First-principles data

TiFe3O5F3 (Pm, monoclinic) | r²SCAN+U | shear modulus: 77 GPa | elastic modulus (E): 199 GPa
InTi (P4/mmm, tetragonal) | PBEsol | shear modulus: 63 GPa | elastic modulus (E): 158 GPa
Cu3SrO4 (Pm-3n, cubic) | r²SCAN+U | shear modulus: 79 GPa | elastic modulus (E): 202 GPa
Ba3Nb2Mo2O12 (I-42d) | PBEsol | shear modulus: 113 GPa | elastic modulus (E): 284 GPa
BiIn2As (I-42d, tetragonal) | r²SCAN+rVV10 | shear modulus: 22 GPa | elastic modulus (E): 57 GPa
CaMoO3 (Cmcm) | r²SCAN+U | shear modulus: 52 GPa | elastic modulus (E): 134 GPa
Zr3Sc7S12 (P-3, trigonal) | r²SCAN+rVV10 | shear modulus: 50 GPa | elastic modulus (E): 127 GPa
MoTi3N4 (Pm-3m, cubic) | r²SCAN | shear modulus: 167 GPa | elastic modulus (E): 425 GPa
VTiNd2O6 (P21/c, monoclinic) | r²SCAN | shear modulus: 86 GPa | elastic modulus (E): 222 GPa
RaAgSb (P63/mmc) | r²SCAN+rVV10 | shear modulus: 28 GPa | elastic modulus (E): 69 GPa
RbH2SeI (Pmma, orthorhombic) | r²SCAN+rVV10 | shear modulus: 5 GPa | elastic modulus (E): 12 GPa
RhMn2Ge (P4/mmm, tetragonal) | r²SCAN | shear modulus: 45 GPa | elastic modulus (E): 121 GPa
BeFe3WTi (P63mc, hexagonal) | PBEsol | shear modulus: 109 GPa | elastic modulus (E): 282 GPa
BaCaIn4Bi2Sb2 (R-3m) | r²SCAN+rVV10 | shear modulus: 21 GPa | elastic modulus (E): 54 GPa
Ba2AgP2O8 (P21/c, monoclinic) | r²SCAN | shear modulus: 23 GPa | elastic modulus (E): 59 GPa
VTi2CN2 (Immm, orthorhombic) | r²SCAN | shear modulus: 207 GPa | elastic modulus (E): 496 GPa
OsSbSe (P21/c, monoclinic) | r²SCAN+rVV10 | shear modulus: 100 GPa | elastic modulus (E): 246 GPa
VSbO4 (I41md) | r²SCAN+U | shear modulus: 109 GPa | elastic modulus (E): 281 GPa
NbMn2Si (Fm-3m, cubic) | r²SCAN | shear modulus: 50 GPa | elastic modulus (E): 133 GPa
α-PbF2 | r²SCAN | shear modulus: 17 GPa | elastic modulus (E): 46 GPa; vs observed: PbF2 (phase not stated): Young's modulus 59.8 GPa; PbF2 (β, Fm-3m): shear modulus 22.7 GPa
TiFeO3 (Cc, monoclinic) | r²SCAN+U | shear modulus: 73 GPa | elastic modulus (E): 192 GPa
ZnTc2W3Hf2 (P4/mmm, tetragonal) | r²SCAN | shear modulus: 113 GPa | elastic modulus (E): 288 GPa
beta-V3S | r²SCAN | shear modulus: 101 GPa | elastic modulus (E): 263 GPa
V2GaO4 (I41md, tetragonal) | r²SCAN+U | shear modulus: 79 GPa | elastic modulus (E): 210 GPa